DFT results

According to PET-OMat-S (machine-learned potential), w-BN [P63mc] (+2.4% uniaxial strain along [1-100]) has an energy relative to the unstrained cell of 9.244 meV/atom and a uniaxial stress, positive in tension of 20.29 GPa. According to SOGGA, TeO2 (tellurium dioxide) [Fdd2, #43] (+1% uniaxial strain along [010]) (remark: doubtful: it relaxed to a cell whose proportions differ from the given one's by over 8%) has an energy relative to the unstrained cell of 0.463 meV/atom and a uniaxial stress, positive in tension of 1.033 GPa. At the r2SCAN level, ordered Cd0.25Zn0.75Se [P-4m2, #115] (+0.75% biaxial strain in the (110) plane) shows an energy relative to the unstrained cell of 0.589 meV/atom and a mean in-plane stress, positive in tension of 0.515 GPa. At the r2SCAN level, GaScIn2N4 [Cm] (+2% biaxial strain in the (100) plane, other dimensions held) shows an energy relative to the unstrained cell of 13.45 meV/atom and a mean in-plane stress, positive in tension of 8.863 GPa.